Calculated properties

| Crystal | Symmetry | System | Theory | Volume that one added As atom takes up [Å³] | Change of the cell's net moment with one As atom added [μB] |
|---|---|---|---|---|---|
| orthorhombic ScCa2O3 | Immm | As_i center | r²SCAN | 50.0 | 0.00 |